Simulation summary

## Ga$_{4}$Al$_{2}$PSb$_{2}$As$_{3}$ [P1, No. 1]
HSE12s results
remark: doubtful: it includes the strain energy of another functional's geometry
energy of mixing from Ga4Al2PAs5 and Ga4Al2PSb5 in the R3 structure: 14.53 meV/atom